First-principles data

| Formula | Symmetry | Case | Functional | Result |
|---|---|---|---|---|
| rhombohedral Y3RuO6 | R-3, no. 148 | - | r²SCAN | phonon MFP at 50% of cumulative κL at 300 K from the Boltzmann transport equation with r2SCAN 71.8 nm; proportion of heat-carrying phonon scattering due to four-phonon interactions in an r2SCAN BTE calculation at 300 K 3.2 % |
| hexagonal Nb4As3N | P6_3/mmc, no. 194 | spin-orbit: if heavy | anisotropic Eliashberg theory in r2SCAN | r2SCAN superconducting critical temperature from the anisotropic Eliashberg equations with any spin–orbit coupling (SOC) correction applied 1.5 K |
| trigonal KNb2O4F2 | P3_221, no. 154 | - | r²SCAN | theoretical density 4.22 g/cm3; decomposition energy ΔEd (compound minus competing phases) 38 meV atom⁻¹; cohesive energy 5.96 eV/atom; total density of states (TDOS) at EF 0.27 per eV per atom |
| orthorhombic Rb3KSr3Bi(CO3)4SF3 | Pmm2, no. 25 | - | HSE06 with spin-orbit coupling | Eg^dir − Eg (HSE06+SOC) 0.07 eV |
| CsAlBi4 | Pnma | - | r2SCAN+rVV10 | theoretical density 7.18 g/cm3; decomposition energy ΔEd (compound minus competing phases) -29 meV atom⁻¹; cohesive energy 2.68 eV/atom |
| TlBa6Ag3Te14 | P63/mcm | - | r2SCAN+rVV10 | cell volume per atom 34.4 Å3/atom |
| tetragonal Cu6Zn6Ge | I4/mmm, no. 139 | - | r²SCAN | cell volume per atom 12.8 Å3/atom |
| trigonal CaGa2Si2As2 | P-3m1, no. 164 | - | r2SCAN+rVV10 | cell volume per atom 21.8 Å3/atom |